Simulation summary

At the r2SCAN+U level, MgNi4O8 (R-3m) shows an electron effective mass in the ab plane of 1.4 m0 and a conduction-band effective mass along c of 1.7 m0.
At the r2SCAN+U level, PbCd2CoF8 (P2/m) shows an electron effective mass along [100] of 0.71 m0, a conduction-band effective mass normal to the (001) plane of 1.3 m0 and a b-axis electron effective mass of 2.1 m0.
According to r2SCAN+rVV10, K2SrNpBr8 (P2/m) has a b-axis electron effective mass of 7.9 m0 and an electron effective mass along an axis tilted 13 degrees from [101] of 44 m0.
At the r2SCAN+rVV10 level, Rb2YNpS4 (P2/m) shows a b-axis electron effective mass of 0.53 m0, an effective mass of electrons at an angle of 5° to the crystallographic a axis of 0.60 m0 and an electron effective mass in a direction tilted 5 degrees from the perpendicular to the ab plane of 0.71 m0.
At the r2SCAN level, LiSCN (Pnma) shows a conduction-band effective mass along c of 1.4 m0, a b-axis electron effective mass of 2.0 m0 and an electron effective mass along [100] of 3.0 m0.
At the r2SCAN+U level, BaVF4 (Cmcm) shows a b-axis electron effective mass of 0.55 m0, an electron effective mass along [100] of 0.55 m0 and a conduction-band effective mass along c of 0.64 m0.
At the r2SCAN+U level, CaFeGaO4 (Cmcm) shows a b-axis electron effective mass of 4.8 m0 and an electron effective mass along [100] of 10 m0.
At the r2SCAN level, SrPb(CN2)Cl2 (Cm) shows a b-axis electron effective mass of 0.50 m0, an electron effective mass in a direction tilted 11 degrees from the perpendicular to the ab plane of 1.2 m0 and an effective mass of electrons at an angle of 11° to the crystallographic a axis of 3.8 m0.